Q: What does r²SCAN+rVV10 give for GaCl3 adsorbed on a full inhibitor layer of (dimethylamino)trimethylsilane (bound by SiMe3(NMe2) + H* → SiC3H9* + C2H7N; 2.8 per nm²) on a-SiO₂ (4.1 OH/nm²) (surface cell area 1.45 nm²) (remark: one patch of a glass that a learned potential made; the slab has a lower form)?
A: The shortest distance from the molecule's Ga to an inhibitor's C is 2.39 Å, the height of the precursor's Ga above the undisturbed layer's top heavy atom is 0.1 Å and the net Bader charge of the adsorbed molecule is -0.11 e.